Simulation summary

1. Cu in #225, decohesion at a (111) layer of vanadium atoms substituting for copper, V areal density 4.52 nm⁻², i.e. 1 per 4 in-plane primitive cells, uncharged cell, interlayer spacing 2.06 Å at the cut: PBEsol on rescaled r2SCAN geometries (remark: not checked against measurements) change in the work of rigid separation from the pure host value, per vanadium atom 0.20 eV, maximum traction under rigid separation (estimated at the r2SCAN peak-traction opening) 24.6 GPa, relative change in peak traction compared with the pure crystal, estimated at the r2SCAN peak opening 3.7 %
2. dissociation of adsorbed CH3N into adsorbed CH3 and N on Si/Ti-terminated C54 TiSi2(131) (a < b < c setting): harmonic transition-state theory on RPBE//rev-vdW-DF2 log10(kf/s⁻¹) at 200 °C -3.0, log10(kf/s⁻¹) at 300 °C -0.1, log10(kf/s⁻¹) at 400 °C 2.0, log10 of the reverse rate constant in s⁻¹ at 300 °C, per site at unit coverages -1.7
3. InGaZnO4 in #10, Fe substitutional on Ga (Fe_Ga), Ga and Zn ordered in rows, charge +1, spin 2, about Cs symmetry, nucleus: Ga with 5 O at 1.87 to 2.15 Å, 3.32 Å from the atom with the most spin, mean of 2 alike: PBEsol on HSE06 geometries (remark: the sign means little, as η is near 1) CQ(⁶⁹Ga) -7.39 MHz
4. Si2H6(a) → SiH3SiH2(a) + H(a) on the Si-terminated (112) face of the tetragonal polymorph of WSi2: RPBE//rev-vdW-DF2 (remark: the reactant is unbound in this method, so this means little) activation energy (Ea) relative to the adsorbed reactant state 0.40 eV